compound; symmetry; system; functional; remark; result
adsorbate-free InP(110); -; "etch step (*F)(*P)(*PF)2InF2 → the surface without it + InF3(g) (InF3 leaving; once the site has reacted with 3 F2), 1.47 nm² surface cell"; ωB97M-V//r2SCAN+rVV10; "not checked against measurements; a lower path may exist; it's only for a move to another site; the saddle may be that of another motion"; "activation energy barrier 0.76 eV; Ea,rev (from an intermediate) 0.73 eV"
zircon (ZrSiO4); -; complex of interstitial H and Al at the Si position, charge 0, atom: O with 1 Al at 1.71 Å and 2 Zr at 2.04 to 2.21 Å, 1.7 Å from the defect; r2SCAN ΔSCF; such values missed their lab check; "O 1s binding energy shift with respect to the pristine bulk -0.79 eV; initial-state component of the oxygen 1s XPS chemical shift, referenced to the defect-free host -0.65 eV; final-state term of the O 1s CLS (referenced to the defect-free bulk) -0.14 eV"
the reaction Ti(CH3)Cl3* → Ti(CH2)Cl3* + H* on Al-terminated Al3Ti(110) precovered with 17.1 H per nm²; -; 1.4 nm² cell; harmonic transition-state theory on r2SCAN+rVV10//rev-vdW-DF2; "the same calculation in rev-vdW-DF2 missed its lab check on clean surfaces' barriers; the search may have missed a lower arrangement of the layer; a lower path may have been missed; any barrier to entering the layer is left out; may be too fast, as any rise to the separated fragments isn't counted"; log10 of the probability of reaction per impinging gas molecule at 300 °C, provided the layer does not block it -5.4
SiH(NMe2)3 adsorbed on Si(111), with one Cl on each top Si atom; -; adsorbed as the whole molecule, 0.87 per square nanometre; r2SCAN+rVV10; the gap nearly closes, so it's sensitive to the cell and method; shortest adsorbate-surface H(ads)···Cl(surf) contact (non-bonded) 2.84 angstrom
rutile GeO2; P42/mnm; Tc on Ge's site, net spin 3 μB at charge 0 and 2 μB at charge -1; HSE06; -; "acceptor level (-/0) above Ev 3.53 eV; acceptor level (-/0) below Ec 0.24 eV"
YAG (yttrium aluminum garnet); Ia-3d; Sr at the Al position, 16a site, CN = 6 (O), d_avg = 1.92 Å; r2SCAN; -; "shortest Sr–O bond length, q = +1 2.31 angstrom; off-center distance of the Sr dopant, charge state +1 0.29 angstrom; shortest Sr–O bond length, q = 0 2.30 angstrom; off-center distance of the Sr dopant, charge state 0 0.15 angstrom; shortest Sr–O bond length, q = -1 2.31 angstrom; off-center distance of the Sr dopant, charge state -1 0.00 angstrom"
ZnO (zinc(II) oxide); -; Pt at the Zn position, charge -1, spin 1/2, about Cs symmetry, nucleus: Zn with 4 O at 1.96 to 1.97 Å, 5.02 Å from the atom with the most spin; HSE06; the isotropic part lacks core polarization; "principal component of A(⁶⁷Zn) with the smallest absolute value 5.89 MHz; ⁶⁷Zn principal hyperfine coupling constant (intermediate in magnitude) 6.01 MHz; largest-magnitude principal value of the ⁶⁷Zn hyperfine tensor 7.47 MHz"
W_Hf near the a-HfO2/monolayer WSe2 interface; -; interface 1, depth 2.7 Å into a-HfO2, 7 oxygen neighbors; HSE06+D3(BJ); "one site in one model; this method missed its lab check"; "trap level Et(+2/+1) measured from EV of the WSe2 monolayer 0.58 eV; ε(+2/+1) below the CBM of monolayer WSe2 1.17 eV; +2/+1 trap level above the valence band edge of amorphous HfO2 2.93 eV; conduction band minimum of amorphous HfO2 minus the (+2/+1) charge transition level 2.63 eV; trap level Et(+1/0) measured from EV of the WSe2 monolayer 1.39 eV; ε(+1/0) below the CBM of monolayer WSe2 0.36 eV"
decomposition of adsorbed CHCHCCHCC to adsorbed CCHCC and adsorbed C2H2 on the Ir(100) surface; -; -; harmonic transition-state theory on r2SCAN+rVV10//rev-vdW-DF2; the same calculation in rev-vdW-DF2 missed its lab check on barriers; "lg(k_fwd/s⁻¹) at 200 °C -0.4; lg(k_fwd/s⁻¹) at 300 °C 2.0; lg(k_fwd/s⁻¹) at 400 °C 3.6; log10 of the reverse rate constant in s⁻¹ at 300 °C, per site at unit coverages 1.6"
wurtzite AlN; P63mc; C on N's site next to Ca on Al's site, in its lowest form at each charge; HSE06; "the pair may not be bound; not checked against measurements"; "(-1/-2) charge transition level above the VBM at -1.5% hydrostatic volume change 3.300 eV; (-1/-2) charge transition level above the VBM at +1.5% hydrostatic volume change 3.251 eV; CTL (-1/-2) referenced to the valence band edge, -2% in-plane biaxial strain on (001) 3.590 eV; CTL (-1/-2) referenced to the valence band edge, +2% in-plane biaxial strain on (001) 2.959 eV; (-1/-2) charge transition level above the VBM at -1% strain under uniaxial stress along [100], most favorable defect orientation 3.336 eV; (-1/-2) charge transition level above the VBM at +1% strain under uniaxial stress along [100], most favorable defect orientation 3.217 eV"
In-Ga-Zn oxide (amorphous, 4:1:1 metal atomic ratio); -; "O atom (neighbours Ga at 2.04 Å (which has 5 O), In at 2.19 Å (4 O), In at 2.20 Å (4 O), In at 2.21 Å (5 O); 2.54 Å from the defect) at an O vacancy with one H 2.5 Å away (charge -1; as H on metal; the missing O was bonded to 4 In; the metals nearest to the vacant site are In at 1.9 Å, In at 2.0 Å, In at 2.0 Å, In at 2.4 Å and In at 3.7 Å)"; r2SCAN; "such values missed their lab check; a learned potential made the glass; the structure isn't a minimum in HSE06; it may ionize in a larger cell; metals trap two of the electrons, and in HSE06 such forms are almost never as stable as charge +1; includes a lasting rearrangement of the glass"; "C_Q (e²qQ/h) of ¹⁷O -2.69 MHz; EFG asymmetry parameter η 0.32"
MoI* → Mo* + I* on Si-terminated Mo5Si3(110); -; -; RPBE//rev-vdW-DF2; -; intrinsic activation energy of the surface step, from the adsorbed reactant 1.29 eV
TaSi2 (tantalum disilicide); P6_222; C interstitial migration; RPBE on rescaled r2SCAN geometries; not checked against measurements; "diffusion barrier along [001] without ZPE correction 0.72 eV; activation energy for migration parallel to [001] including r2SCAN zero-point energy 0.68 eV"
amorphous InGaO_x (In/Ga = 1/5); -; O atom (bonded to 1 In and 2 Ga at 1.97 to 2.10 Å), quenched sample no. 4, free of defects; r2SCAN with semicore states; "such values missed their lab check; a learned potential made the glass"; C_Q (e²qQ/h) of ¹⁷O 5.02 MHz
Ru (ruthenium metal); P6_3/mmc; titanium atoms randomly occupying ruthenium lattice sites, c = 3.1/100 per lattice site; r2SCAN on PBEsol geometries; -; Fermi-level DOS per atom 0.76 states/(eV atom)
single Ir adatom at an A step (with a square microfacet) of fcc Co(111); -; -; RPBE; the same calculation in r2SCAN+rVV10 missed its lab check on barriers; "energy barrier for adatom hops across the upper terrace 0.111 eV; energy barrier for hops parallel to the step, at its lower edge 0.416 eV; energy barrier for an adatom at the upper step edge to hop down to the lower terrace 0.985 eV; ESB for a descending hop (descent transition state relative to terrace transition state) 0.861 eV; energy barrier for an adatom at the upper step edge to descend by exchange with a step-edge atom 0.022 eV; ESB for descent by exchange (descent transition state relative to terrace transition state) -0.102 eV"
amorphous InGaO_x (In/Ga = 3/1); -; "In atom (neighbours O at 2.07, 2.10, 2.13, 2.22 and 2.23 Å; nearest metal Ga at 2.89 Å; 2.35 Å from the defect) at an O vacancy (charge +1; the missing O was bonded to 2 In and 1 Ga; nearest metals Ga at 1.7 Å, In at 2.3 Å, In at 2.4 Å, In at 3.1 Å and Ga at 3.5 Å)"; LAK on r2SCAN geometries; "not checked against measurements; a learned potential made the glass; the isotropic part lacks core polarization; this form is never the stable one in HSE06"; "isotropic hyperfine constant A_iso of ¹¹⁵In 58.0 MHz; weakest principal hyperfine coupling to the indium-115 nucleus 44.0 MHz; A_mid(¹¹⁵In) (hyperfine principal value of intermediate magnitude) 46.0 MHz; strongest principal hyperfine coupling to the indium-115 nucleus 83.0 MHz"
zinc blende ZnS with Mg on 25% of the cation sites; -; stress-free, one quasi-random Zn36Mg12S48 cell; PBEsol; the same calculation in HSE06 missed its lab check; calculated band-gap energy (counting any defect levels) 2.3 eV
In-Ga-Zn oxide (amorphous, 2:1:2 metal atomic ratio); -; "In atom (bonded to 5 O; 2.75 Å from the defect) at two interstitial H from a split H2 (charge 0; as one H on metal and a hydroxyl; the metals nearest to either H are Zn at 1.6 Å, In at 2.7 Å, In at 2.8 Å, Zn at 2.8 Å and In at 3.1 Å)"; LAK on r2SCAN geometries; "such values missed their lab check, which had only other elements; a learned potential made the glass"; ¹¹⁵In NQCC (C_Q) 79 MHz
amorphous InZnO_x (In/Zn = 1/2); -; "O atom (bonded to 2 In and 1 Zn; to 2 In and 2 Zn without the defect; 2.63 Å from the defect) at an O vacancy holding one H (charge +1; as H on metal; the missing O was bonded to 3 In and 2 Zn; nearest metals Zn at 1.9 Å, In at 2.1 Å, In at 2.5 Å, In at 2.7 Å and Zn at 2.7 Å)"; HSE06 on r2SCAN geometries; "such values missed their lab check; a learned potential made the glass"; C_Q (e²qQ/h) of ¹⁷O 4.64 MHz
ZnO in the P63mc structure containing 5.9×10²⁰ bromine impurities per cubic centimeter on 1.39% of the oxygen lattice positions; -; periodic dopants in charge state q = 0, undoped lattice parameters from r2SCAN, w/o SOC; TASK on r2SCAN geometries; the same calculation in HSE06 missed its lab check; "cc component of the optical mass tensor for undoped host bands rigidly filled to the same electron density 0.386 m₀; in-plane (⊥ c) electron optical mass for the rigid-band host at equal carrier concentration 0.404 m₀"
transition state for protolytic elimination of CH4 from Al(CH3)2Cl + HN(CH3)2 to form Al(N(CH3)2)(CH3)Cl in the gas phase; -; singlet reaction channel; ωB97X-D3(BJ); -; "unsigned imaginary frequency νi 1481 1/cm; aluminum–hydrogen interatomic distance for the additional bond joining the reactants 1.78 angstrom; Al-H Mayer bond order (extra bond between the reactants) 0.19; net Hirshfeld charge on the first reactant moiety -0.04 e"
self-trapped holes (a peroxide at charge +2) in amorphous Ga-Zn oxide (Ga:Zn = 1:1); -; mean of sites at the valence band edge, Fermi level at the conduction band edge, with respect to the perfect film; HISS; "a learned potential made the glass; not checked against measurements, and a related check on crystals missed"; formation energy in charge state +2 5.35 eV
ClF3 adsorption complex on clean Al(111); -; coverage 0.91 per nm², reacted: split into Cl (on Al) and 3 × F (on Al), 3 Cl-F bonds opened; vdW-DF2; the slab relaxes otherwise than in r2SCAN+rVV10; length of the shortest adsorbate-to-surface F-Al bond 1.67 angstrom